Bi₂In₃Y₃O₁₄ [C2, monoclinic] by r2SCAN meta-GGA => mean nearest-neighbour (NN) distance of yttrium for a coordination number of 7 2.365 Å, mean nearest-neighbour (NN) distance of indium for a coordination number of 7 2.320 Å
MgCd2Zn3O6 [R3] by DFT-LDA (remark: doubtful: it includes the strain energy of another functional's geometry) => E_form -1.73 eV/atom
ScAcNa₂Se₄ [P2/m, monoclinic] by r2SCAN meta-GGA => min. optical phonon freq. at Γ (imag. as negative) 55.63 1/cm, direction-averaged optical dielectric constant 5.642, mean long-wavelength refractive index 2.375
Mg₂Na₂PAs [P4mm, tetragonal] by GGA-PBEsol => modulus of rigidity (Hill average) 22.30 GPa, polycrystalline Young's modulus (Hill) 55.79 GPa, single-crystal elastic constant C11 83.57 GPa, single-crystal elastic constant C12 6.52 GPa, single-crystal elastic constant C13 21.44 GPa
AlGa₂As₃ [P3m1, trigonal], under biaxial strain of +2.4% in the (0001) plane by r2SCAN meta-GGA => computed bandgap 0.80 eV
Al₄Cu₂Rh [R-3m, rhombohedral] by HSE06 hybrid DFT => E_form -0.51 eV/atom
WLaBaNaO₆ [F-43m, cubic] by vdW-DF2 => E_form -2.99 eV/atom
L12 InNi₃, +2.4% uniaxial strain parallel to [001] by r²SCAN+rVV10 => magnetization M 0.24 μB/atom
Al₂AsBi [C222, orthorhombic] by PET-OMat-S (machine-learned potential) (remark: without LO-TO splitting) => ω_max(Γ) 340 1/cm
GeSi₆C [P3m1, trigonal] by BEEF-vdW => E_form 0.26 eV/atom
Sb₄Se₄TeS [P2/m, monoclinic] by HSE06+D3(BJ) => computed bandgap 0.17 eV
MgCdS2 [Pc] by PBEsol+D3(BJ) (remark: doubtful: it includes the strain energy of another functional's geometry) => E_form -1.03 eV/atom
CuSc₂La [P4mm, tetragonal] by DFT-LDA => DOS within ~0.2 eV of EF 1.641 states/eV per atom, mean Fermi velocity ⟨vF⟩ 2.098 10⁵ m/s, modulus of rigidity (Hill average) 22.02 GPa, polycrystalline Young's modulus (Hill) 58.75 GPa, single-crystal elastic constant C11 90.78 GPa, single-crystal elastic constant C12 36.93 GPa
CGe₂Si₅ [I-42m, tetragonal] by vdW-DF-C09 => average volume per atom 18.1 Å3/atom
Ru₂WTi [Cmcm, orthorhombic] by GGA-PBEsol => average volume per atom 14.4 Å3/atom
ZnHg₃S₂Te₂ [Pmm2, orthorhombic], under biaxial strain of +1.2% in the (001) plane by GGA-PBEsol (remark: without LO-TO splitting) => ω_max(Γ) 246 1/cm